First-principles data

The band of the symmetric C-H stretch of CH3 bonded to C (3 modes per cell) at the reacting site after the step N-H* + Hf(NEtMe)4 → N-Hf(NEtMe)3* + HNEtMe on β-Si₃N₄(0001) covered with NH₂ (6.0 nm⁻²) and NH (6.0 nm⁻²) (slab model with a cell area of 1.5 nm²) was studied in rev-vdW-DF2 (remark: not checked against measurements; the product may have lower forms), where its out-of-plane IR intensity per cell equals 19 km/mol. Within DFT (PBEsol), Sc-doped polar orthorhombic ZrO₂ (Pca2₁) with Sc on 12.5% of cation sites and charge-compensating vacancies on 3.12% of O sites (mechanically free, single Zr₂₈Sc₄O₆₂ SQS, monodomain, long axis as 1, polarization as 3, sign of P taken from the fluorite reference) (remark: not checked against measurements) is found to have a C11 of 295 GPa, a C22 of 374 GPa, a C33 of 383 GPa, a C23 of 130 GPa, a C13 of 100 GPa and a C12 of 134 GPa.